Calculated properties

According to DSH, SrSnSb2O8 [C2/m] has a theoretical smallest direct gap of 5.128 eV.
At the GW (G0W0 from HSE06) level, Al2SnTe [I-42d] shows a theoretical smallest direct gap of 1.935 eV.
According to r²SCANh, PbLa2TiO6 [R-3, No. 148] has a theoretical smallest direct gap of 3.134 eV.
According to DD-r²SCANH, CaZn2SSe2 [I-4m2, No. 119] has a theoretical smallest direct gap of 3.265 eV.
At the M06-SX level, Ba2MgCrO6 [Fm-3m] shows a theoretical smallest direct gap of 1.954 eV.
At the HSE06 hybrid DFT level, Zn2BN2Cl [C2/c, No. 15] shows a theoretical smallest direct gap of 4.606 eV.
At the HISS level, Ga4Al3P3Sb4 [R3m] (+4.5% shear strain between [0001] and [1-100]) shows a theoretical smallest direct gap of 0.487 eV, an energy relative to the unstrained cell of 6.422 meV/atom and a shear stress of 1.859 GPa.
At the HSE06 hybrid DFT level, CdAlSbSe [R3m, No. 160] (-3.6% biaxial strain parallel to (0001), zero out-of-plane strain) shows a theoretical smallest direct gap of 1.274 eV.
According to HSE06 hybrid DFT, AlBN2 [P-4m2, No. 115] (under 4 GPa pressure) has a theoretical smallest direct gap of 4.517 eV.
According to HSE06 hybrid DFT, Sc2O2S [P63/mmc] has a theoretical smallest direct gap of 3.815 eV.
At the GGA-PBEsol level, FrCs2I3Br6 [C2/m, No. 12] (using the FrCs2I3Cl6 cell parameters) shows a theoretical smallest direct gap of 1.670 eV.
According to HSE06 hybrid DFT, cubic ruthenium ditelluride (under 3 GPa pressure) has a theoretical smallest direct gap of 0.992 eV.
According to HSE06 hybrid DFT, cesium hydrosulfide (CsHS) [P2_1/m, No. 11] ((010) in-plane biaxial strain of +1%) has a theoretical smallest direct gap of 4.226 eV.
At the rev-vdW-DF2 level, AgRhS2 [R-3m, No. 166] shows a theoretical smallest direct gap of 0.865 eV.
At the r2SCAN meta-GGA level, Hg4SnGe3S4 [P3m1, No. 156] (using the Hg4SnPb3S4 cell parameters) shows a theoretical smallest direct gap of 1.414 eV.
According to DD-r²SCANH, strontium metavanadate (SrV2O6) [C2/m, No. 12] has a theoretical smallest direct gap of 4.875 eV.